Computed values

Formula & Case & Theory & Remark & Initial-state energy relative to the isolated neutral passivated site and gas-phase H$_{2}$O [eV] & E(TS) w.r.t. isolated passivated site (q = 0) + gas-phase H$_{2}$O [eV] \\
\hline
near-interface Si dangling bond with three O back-bonds at SiO$_{2}$/Si-strained Si$_{0.75}$Ge$_{0.25}$(001) & 3.6 Å into the amorphous SiO2 from interface 2, total charge 0, reaction: Si-H + H2O → Si-OH + H2 & r2SCAN+rVV10 & one path at one site in one model; not checked against measurements & -0.47 & 1.03 \\